DFT results

## Na$_2$SrSn in Pmmn
r²SCAN results
density ρ: 3.17 g/cm3
E$_{hull}$ (compound itself excluded from the hull): -15 meV/atom
atomization energy per atom: 2.23 eV/atom

## La2NbO5 in P42/m
r²SCAN results
density ρ: 5.98 g/cm3
E$_{hull}$ (compound itself excluded from the hull): 53 meV/atom
atomization energy per atom: 6.98 eV/atom

## BaMnTaO5 in Pnma
r²SCAN+U results
density ρ: 6.76 g/cm3
E$_{hull}$ (compound itself excluded from the hull): 77 meV/atom

## Ba3MgO4 in Pmc21
r²SCAN results
density ρ: 5.27 g/cm3
E$_{hull}$ (compound itself excluded from the hull): 75 meV/atom
atomization energy per atom: 5.14 eV/atom